{"formula": "magnesium titanate", "sg": "R-3", "case": "R-3 order with 62% unlike pairs", "xc": "rSCAN", "remark": "doubtful: it includes the strain energy of another functional's geometry", "energy relative to the R-3 order with 25% unlike pairs [meV/atom]": 87.23}
{"formula": "cadmium metastannate", "sg": "R-3", "case": "R-3 order with 62% unlike pairs", "xc": "HISS", "remark": "doubtful: it includes the strain energy of another functional's geometry", "energy relative to the R-3 order with 25% unlike pairs [meV/atom]": 157.4}
{"formula": "magnesium metagermanate", "sg": "R-3", "case": "R-3 order with 62% unlike pairs", "xc": "DFT (r2SCAN)", "energy relative to the R-3 order with 25% unlike pairs [meV/atom]": 169.3}
{"formula": "NiGeO3", "sg": "R-3", "case": "R-3 order with 62% unlike pairs", "xc": "rigid-ion Morse (force field)", "remark": "not the ground state", "energy relative to the R-3 order with 25% unlike pairs [meV/atom]": 148.0}